amorphous Si2N2O with 1.7 NH2, 3.4 OH and 3.4 NH per nm², reaction N-H* + SiH3Me → N-SiH2Me* + H2 (SiH3Me = methylsilane), 1.18 nm² cell / r2SCAN+rVV10 (remark: not checked against measurements; its edge-sharing tetrahedra may be unusually reactive; one patch of a glass that a learned potential made; the slab has a lower form) / reaction energy to the adsorbed products, relative to the separated reactants: -0.60 eV / ΔE_rxn (separated reactants → separated products): -0.56 eV / ΔE_des (gaseous product): 0.04 eV
CuAu-type In₀.₅Ga₀.₅As, complex formed by a missing indium atom and hydrogen in an interstitial position (v_In–Hᵢ), ordered model with indium and gallium on alternate (001) planes (actual alloy mostly disordered), defect charge -2 / r²SCAN (remark: such values missed their lab check; one k-point can split like atoms by about 0.3 eV) / As 3d EB(defective) − EB(pristine) in the initial-state picture for an atom 2.1 Å from the defect centre: -0.17 eV / As 3d EB(defective) − EB(pristine) in the initial-state picture for an atom 2.4 Å from the defect centre: -0.91 eV / mean initial-state As 3d binding energy shift of 2 atoms at 2.6 Å from the defect centre, relative to the pristine crystal: -0.90 eV
low-density amorphous InGaZnO₄ (5.24 g/cm³), O atom (bonded to 1 In, 1 Ga and 1 Zn at 1.84 to 2.05 Å), no defects, quench #7 / r²SCAN (remark: such values missed their lab check; a learned potential made the glass) / ¹⁷O quadrupole coupling C_Q (eQV_zz/h): 4.85 MHz / EFG asymmetry parameter η: 0.40
5-layer stack of BN in Ab Ca Ab Ba Ab stacking, stacking sequence read from the bottom up, capital letters denote anions / LDA (remark: not checked against measurements; the LDA lacks long-range dispersion) / interlayer binding energy per unit area per interface: 10.16 meV/Å²
N on O's site in amorphous In-Ga-Zn oxide (In:Ga:Zn = 2:1:3), at an O site originally bonded to Ga at 1.89 Å, In at 2.09 Å, In at 2.19 Å, Fermi level at the conduction band minimum, against ½N2 and ½O2 / HISS (remark: a learned potential made the glass; not checked against measurements, and a related check on crystals missed; one site in one model; may include the glass's own relaxation) / formation energy at charge +1: 5.36 eV / formation energy at charge -1: 4.10 eV
the reaction MoF* → Mo* + F* on Mo(110) precovered with 8.9 C per nm², 1.12 nm² cell / r2SCAN+rVV10//rev-vdW-DF2 (remark: the same calculation in rev-vdW-DF2 missed its lab check on clean surfaces' barriers; the surface itself rearranges; the layer rearranges into a higher form than its reference, and a lower one may exist; the layer has a lower arrangement that the search missed; the barrier may be too high, as the path starts above the reactants' lowest state; may include a further rebuilding of the surface; the barrier may be too low, as DFT didn't follow the whole path) / forward activation barrier from the adsorbed reactant: 1.10 eV
near-interface Ge dangling-bond defect backed by one Ge and two Si at SiO₂ on relaxed Si₀.₅Ge₀.₅(001), distance from interface 1 into the Si₀.₅Ge₀.₅: 1.4 Å / HSE06 (remark: one site in one model; this method failed its lab check on Si and SiC) / trap energy ET − Ev in Si₀.₅Ge₀.₅ band-edge reference, vertical transition 0 → -1: 0.97 eV / reorganisation energy released in charge state -1 after vertical charge transition from 0: 0.36 eV / trap energy ET − Ev in Si₀.₅Ge₀.₅ band-edge reference, vertical transition -1 → 0: 0.16 eV / reorganisation energy released in charge state 0 after vertical charge transition from -1: 0.45 eV / configuration coordinate displacement ΔQ for the 0/-1 transition: 4.6 amu^½ Å
the reaction 3 RhF6(g) + 17/6 Si3H8(g) → Rh3Si4(s) + 9/2 SiF4(g) + 34/3 H2(g) / r2SCAN+rVV10//rev-vdW-DF2 (remark: this method missed its lab check, putting depositions too far uphill) / electronic reaction energy ΔEr: -53.23 eV / ΔG at 200 °C with each gas at 1 bar: -58.18 eV / ΔG at 300 °C with each gas at 1 bar: -59.12 eV / ΔG at 400 °C with each gas at 1 bar: -60.07 eV
rhombohedral Pd₃Tl₂Se₂ (space group R3̄m), r2SCAN-relaxed structure / LAK + Boltzmann transport with a constant mean free path (remark: the same calculation in r2SCAN missed its lab check) / initial slope dρ_H/dB of the ordinary Hall resistivity for B ∥ a at 295 K (negative if electron-like): -0.684 ×10⁻¹⁰ m³/C / initial slope dρ_H/dB of the ordinary Hall resistivity at 295 K for B ∥ c (negative if electron-like): -2.75 ×10⁻¹⁰ m³/C / low-field ordinary Hall constant at 295 K, averaged over field directions (positive if hole-like): -1.37 ×10⁻¹⁰ m³/C
cubic SrTiO₃ (space group Pm3̄m), cubic perovskite structure, in tension along [110], other stresses relaxed / PBEsol (remark: in r2SCAN the structure is unstable, or nearly so, even before it's strained) / tensile Cauchy stress σ at a strain of 1%: 2.84 GPa / tensile Cauchy stress σ at a strain of 2.5%: 6.89 GPa / tensile Cauchy stress σ at a strain of 5%: 13.2 GPa / tensile Cauchy stress σ at a strain of 7.5%: 19.0 GPa / tensile Cauchy stress σ at a strain of 10%: 24.3 GPa / tensile Cauchy stress σ at a strain of 12.5%: 29.1 GPa
asymmetric 46.4° grain boundary (12 -11 5)/(16 -3 -5) (Σ29) in bcc W / r²SCAN / Vxs/A: 0.30 angstrom / minimum W-W distance: 2.50 angstrom
gas-phase reaction MnBr2 → MnBr + Br / PBE0-D3(BJ) / bond dissociation enthalpy (BDE) at 298 K: 377.7 kJ/mol / reaction entropy at a temperature of 298 K and a pressure of 1 bar: 128 J/(mol K)
rearranged form of amorphous Al2O3 with F, lateral cell area of 1.11 nm² / HSE06//r2SCAN+rVV10 (remark: one patch of a glass that a learned potential made) / HOMO level of the slab's upper half relative to vacuum: -9.70 eV / CBM of the slab's upper half vs. vacuum: -3.15 eV
clean CoSi₂(111) surface with Si–Co–Si trilayer termination, surface Co atom (bonded to 7 Si, and to S of the adsorbate; 0.3 Å below the adsorbate-free surface's top heavy atom) beside intact adsorbed EtSH, adsorbed at an areal density of 0.91/nm² / r2SCAN+rVV10 / smallest bonded Co–Si distance: 2.30 angstrom / Co-Si bond length (max): 2.52 angstrom / surface–adsorbate Co–S bond length: 2.23 angstrom
Ga-doped wurtzite Al₀.₇₅Sc₀.₂₅N with Ga on 8.33% of cation sites, film orientation (0001), -1% biaxial strain, single quasi-random Al₃₂Sc₁₂Ga₄N₄₈ supercell, mono-domain / r2SCAN+rVV10 / clamped-ion piezoelectric coefficient e33: -0.61 C/m2 / relaxed-ion minus clamped-ion piezoelectric constant e33: 2.44 C/m2 / clamped-ion elastic constant C33: 406 GPa
the reaction Ru(CH3)Cl3* → RuCl3* + CH3* on Ru(0001) / RPBE//rev-vdW-DF2 (remark: this method puts whole depositions too far uphill) / ΔE_rxn (species adsorbed separately): 0.05 eV
amorphous In₂O₃ with one O atom replaced by N, at an O site with original In–O bond lengths of 2.09, 2.14, 2.21 and 2.27 Å / HISS (remark: a learned potential made the glass; not checked against measurements, and a related check on crystals missed; a single hole may be bound too weakly; one site in one model) / donor ionization energy (1+/0): 0.39 eV / E_CBM - E(0/1−): 1.11 eV / E(1+/0) - E_VBM: 2.61 eV / acceptor ionization energy (0/1−): 1.89 eV
Cl substituting for Al at the metastable form of the coincidence interface of Al3Sc(111) with N-terminated wurtzite AlN(000-1), solute coverage 1 atom per 1.16 nm², 4:13 coincidence cell, 13.9° rotation, AlN strained 3.2% and 3.2% / PBEsol (remark: the same calculation in r2SCAN missed its lab check; an idealized interface, with no sites tried inside the AlN; the clean interface may be only metastable; the fracture surfaces are metastable; the conductor would break within itself first; includes a transfer of charge that parted faces wouldn't have) / free-surface minus interface segregation energy per solute atom (Rice-Wang, negative = embrittling), with the solute on the AlN fracture surface: 0.08 eV
gas-phase bond fission of SiOFBr yielding SiFBr + O / PBE0-D3(BJ)//ωB97X-D3(BJ) (remark: not checked against measurements) / bond strength (BDE, 0 K): 5.27 eV
In-Ga-O in the amorphous phase (In:Ga at. ratio 3:1), O atom (bonded to 3 In and 1 Ga; to 3 In without the defect; 3.38 Å from the defect) at an O vacancy (charge +2; the missing O was bonded to 3 In and 1 Ga; nearest metals Ga at 1.9 Å, In at 2.3 Å, In at 2.5 Å, In at 2.5 Å and In at 3.4 Å) / LAK on r2SCAN geometries (remark: such values missed their lab check; a learned potential made the glass; includes a lasting rearrangement of the glass) / ¹⁷O quadrupole coupling C_Q (eQV_zz/h): -1.91 MHz
initially bare Si0.5Ge0.5(100), with buckled dimers (p(2×2)), after adsorbing 1.6 F per nm², lateral cell area of 1.23 nm² / HSE06//r2SCAN+rVV10 (remark: one random arrangement of the alloy; r2SCAN+rVV10 missed its lab check on level shifts) / HOMO level of the slab's upper half relative to vacuum: -5.70 eV / CBM of the slab's upper half vs. vacuum: -4.75 eV
the gas-phase dissociative ionization e⁻ + SnH2(PH3) → SnH2⁺ (as loosely held pieces) + PH3 + 2 e⁻ / ωB97M-V//ωB97X-D3(BJ) (remark: not checked against measurements) / thermochemical onset at 0 K: 8.28 eV
elementary step Si₂H₆_ad → 2 SiH₃_ad on Rh(111) with a Cl precoverage of 6.0 × 10¹⁴ atoms/cm², simulation cell of 1.01 nm² in the surface plane / r2SCAN+rVV10//rev-vdW-DF2 (remark: the same calculation in rev-vdW-DF2 missed its lab check on clean surfaces' barriers; the path may rise further; only an estimate, as no saddle converged; the slab's lower magnetic state isn't used; further bonds break past the saddle) / transition-state energy referenced to the vapor-phase reactant: -0.36 eV
the gas-phase oxidative addition MoCl4 + NH3 → MoH(NH2)Cl4 / transition-state theory with Eckart tunneling on ωB97M-V//ωB97X-D3(BJ) (remark: this method missed its lab check on rates; needs a change of spin, so may be far slower; may be far slower at low pressure) / log10(k∞/cm³ molecule⁻¹ s⁻¹) at 100 °C on the singlet surface: -39.1 / log10(k∞/cm³ molecule⁻¹ s⁻¹) at 200 °C on the singlet surface: -33.8 / log10(k∞/cm³ molecule⁻¹ s⁻¹) at 300 °C on the singlet surface: -30.2 / log10(k∞/cm³ molecule⁻¹ s⁻¹) at 400 °C on the singlet surface: -27.7
GaN(0001) slab with its topmost Ga atoms present as 75% Ga–NH₂ and 25% Ga–NH₃, band of the umbrella of NH3 bonded to Ga (3 modes per cell), lateral cell size 1.0 nm² / r2SCAN+rVV10 (remark: the slab has an unscreened polarization field) / harmonic frequency ω of the band's lowest-frequency mode: 1262 cm⁻¹ / harmonic wave number of the uppermost mode in the band: 1271 cm⁻¹ / harmonic wavenumber ν̃ probed by a surface-normal electric field: 1271 cm⁻¹ / ω_harm (E ∥ surface): 1262 cm⁻¹
(Sc, Mo) co-doped rutile TiO₂ with 2 Sc and 1 Mo on Ti sites in 8 formula units, Imm2 symmetry, lowest in energy of the configurations tested, relaxed at zero stress / r2SCAN+rVV10 (remark: not checked against measurements) / largest deviation of O from its ideal lattice site: 0.16 angstrom
the gas-phase ion-pair formation e⁻ + SiEtCl → SiEt⁺ + Cl⁻ + e⁻ / ωB97M-V//ωB97X-D3(BJ) (remark: not checked against measurements) / thermochemical onset at 0 K: 7.63 eV
β-ZrF₄ (100) facet, reaction Zr(OCH3)2* + 2 F* → Zr vacancy + ZrF2(OCH3)2(g) at a top Zr atom (originally bonded to 6 F), lateral cell area of 1.54 nm² / RPBE//r2SCAN+rVV10 (remark: not checked against measurements; a state may be metastable) / etch product desorption energy: 0.86 eV
N–Si bond cleavage in adsorbed SiN, leaving N* and Si*, on RuAl(100) with Al termination / rev-vdW-DF2 (remark: this method missed its lab check) / forward activation barrier from the adsorbed reactant: 1.29 eV
B-doped wurtzite GaN with B on 4.17% of cation sites, fully relaxed Ga₄₆B₂N₄₈ supercell, one special quasi-random structure / r2SCAN+rVV10 / effective coordination number (ECN) of Ga: 4.0 / mean interatomic distance from Ga to its bonded neighbors: 1.941 angstrom / effective coordination number (ECN) of B: 4.0 / mean interatomic distance from B to its bonded neighbors: 1.656 angstrom / effective coordination number (ECN) of N: 3.8 / mean interatomic distance from N to its bonded neighbors: 1.916 angstrom
H-terminated Ge(001)-(2×1), band of the symmetric Ge-H stretch of GeH2 bonded to two Ge (2 modes per cell) at the reacting site before the step H* + H* → H2(g) (with both atoms from the first of two neighbouring top atoms that aren't dimerised (GeH-H and GeH-H); each site atom also has an outer H), lateral cell size 2.6 nm² / PBEsol / mean bond distance of the stretching bonds: 1.549 angstrom
a-HfO₂ with an OH site density of 6.7 sites/nm², reaction O-H* + HfI4 → O-HfI3* + HI at a full inhibitor layer of bis(dimethylamino)dimethylsilane (bound by SiMe2(NMe2)2 + H* → SiC4H12N* + C2H7N; 1.7 per nm²), A = 1.19 nm², P = 10 Pa / transition-state theory on ωB97M-V//r2SCAN+rVV10 (remark: not checked against measurements; an unconfirmed saddle; includes a rearrangement of the surface; one patch of a glass that a learned potential made; other bonds change too; with estimated vibrations) / log10 of the net rate per site in s⁻¹ at 150 °C, ignoring competing reactions: 4.0 / log10 of the net rate per site in s⁻¹ at 250 °C, ignoring competing reactions: 3.9 / log10 of the net rate per site in s⁻¹ at 350 °C, ignoring competing reactions: 3.9